When a surface O atom (bonded to 2 Zr, and to Hf of the adsorbate; 0.3 Å below the adsorbate-free surface's top heavy atom) beside the adsorbed product of the step O-H* + HfCl4 → O-HfCl3* + HCl on hydroxylated monoclinic ZrO2 (001) facet with 7.5 μ-OH groups per nm² (areal coverage of 0.93 per square nanometer) is calculated with r²SCAN ΔSCF on r²SCAN+rVV10 geometries (remark: its lab check passed, but had no case like this; the product may have lower forms), the O 1s core-electron binding energy (CEBE) from the adsorbate-free substrate's vacuum level on a scale anchored to one measured line is 535.28 eV, the binding energy offset of the oxygen 1s photoemission peak from the substrate's own peak is 0.26 eV, the O 1s core-level shift excluding final-state screening, relative to the same line of the substrate is 0.08 eV and the final-state relaxation term in BE(O 1s) − BE(substrate O 1s) is 0.18 eV.